According to rev-vdW-DF2, Pb_Ga (3-fold site) in intermetallic Ba5Ga5Sn in P-6m2 (1 in 20) (remark: doubtful: it includes the strain energy of another functional's geometry) has a substitution energy E_sub of 0.2 eV.